SiH* → H* + Si* on Ru(0001) by harmonic transition-state theory on r2SCAN+rVV10//rev-vdW-DF2 (remark: the same calculation in rev-vdW-DF2 missed its lab check on barriers) => log10(k_1/s⁻¹), forward step, T = 200 °C 12.4, log10(k_1/s⁻¹), forward step, T = 300 °C 12.5, log10(k_1/s⁻¹), forward step, T = 400 °C 12.6, log10 of the reverse rate constant in s⁻¹ at 300 °C, per site at unit coverages 10.3